We ran r2SCAN on HSE06 geometries on copper replacing lanthanum in hexagonal La2O3 (charge +2, spin 1, about C1 symmetry, nucleus: La with 7 O at 2.29 to 2.69 Å, 2.67 Å from the atom with the most spin) (remark: a lower, rearranged state exists; the isotropic part lacks core polarization) and found that its isotropic HFCC for lanthanum-139 is -1.02 MHz and its b(¹³⁹La) (A∥ = a_iso + 2b) is 17.2 MHz.